Task: estimate the PBEsol result for rhombohedral Sc4Si3GeO14 [R-3m].
Answer: atomic volume 9.4 Å^3/atom